First-principles data

HSE06 run on Ta2NbP (Cmcm), (010) surface, 4.8 Å film finished: density of states within about 0.2 eV of the Fermi level = 0.790 states/eV per atom
SOGGA run on CuNiPdLa2 (No. 11), (010) surface, 8.3 Å slab finished: density of states within about 0.2 eV of the Fermi level = 0.764 states/eV per atom
HSE06 run on Ni2Hf2Mg (No. 127), (100) surface, 14.4 Å slab finished: density of states within about 0.2 eV of the Fermi level = 0.571 states/eV per atom
HISS run on PtIr5 (No. 123) finished: density of states within about 0.2 eV of the Fermi level = 0.729 states/eV per atom
HISS run on Sn2In2Mg5, thin (001)-oriented layer, film thickness ~12 Å, plane indexed on the ordered lattice, Cd replacing the outermost In atoms (remark: doubtful) finished: density of states within about 0.2 eV of the Fermi level = 0.256 states/eV per atom
vdW-DF run on Zr8NO2, thin (10-10)-oriented layer, with a thickness of about 12 Å, orientation given in the ordered crystal's own axes finished: density of states within about 0.2 eV of the Fermi level = 0.946 states/eV per atom
PBEsol run on RhIr3, thin (111)-oriented layer, thickness ~9 Å, Zr replacing the outermost Rh atoms (remark: doubtful) finished: density of states within about 0.2 eV of the Fermi level = 0.901 states/eV per atom
PBEsol run on In3AgPt2Y3 (No. 189) finished: density of states within about 0.2 eV of the Fermi level = 0.515 states/eV per atom
rev-vdW-DF2 run on Zn3HfMg2 (No. 123), (101) surface, 12.0 Å slab finished: density of states within about 0.2 eV of the Fermi level = 0.518 states/eV per atom
r2SCAN+SOC run on LaPdAuSn2 (P4/nmm), (100) surface, 6.9 Å film finished: density of states within about 0.2 eV of the Fermi level = 0.724 states/eV per atom
LDA run on AuCu2 (I4/mmm), (110) surface, 10.8 Å film finished: density of states within about 0.2 eV of the Fermi level = 0.336 states/eV per atom
TASK run on AlZrMg, thin (10-10)-oriented layer, film thickness ~14 Å, plane indexed on the ordered lattice, In replacing the outermost Al atoms (remark: doubtful: the average over energy may be far from the value at the Fermi level itself, and can even change the other way) finished: density of states within about 0.2 eV of the Fermi level = 0.621 states/eV per atom